Relaxed structures from a DFT study of the gas-phase abstraction Ir(EtCp)(CO)2 + NH2 → Ir(cyclo[C(CH2CH2)CHCHCHCH])(CO)2 + NH3

They can include metastable forms and fragments. Learned potentials proposed many of the starting structures.

The reactants' complex (9 C, 11 H, 1 Ir, 1 N and 2 O atoms, doublet), relaxed in ωB97X-D3(BJ):
24
pbc="F F F"
Ir 0.893 -0.355 -1.072
C -1.21 2.026 0.911
H -2.06 2.549 1.377
H -1.458 1.85 -0.147
H -0.342 2.703 0.947
C -0.934 0.704 1.626
H -1.81 0.044 1.54
H -0.78 0.892 2.703
C 0.272 -0.042 1.12
C 1.587 0.51 0.869
H 1.861 1.558 0.987
C 2.489 -0.548 0.541
H 3.554 -0.454 0.339
C 1.711 -1.744 0.476
H 2.088 -2.737 0.233
C 0.358 -1.436 0.874
H -0.466 -2.143 0.961
C 0.508 1.135 -2.114
O 0.279 2.071 -2.742
C 0.754 -1.43 -2.584
O 0.673 -2.112 -3.506
N -2.785 -1.061 -0.712
H -3.33 -1.194 -1.573
H -1.852 -0.786 -1.056
